First-principles data

Crystal	Space group	Case	Functional	Result
monoclinic Ag1 Pd3 S4	P2/m, monoclinic	-	DFT (r2SCAN)	shear modulus 26 GPa; Young's modulus E 72 GPa
La4BiAs3	I4/mmm	(100) surface	r2SCAN+rVV10	E_surf 0.7 J/m²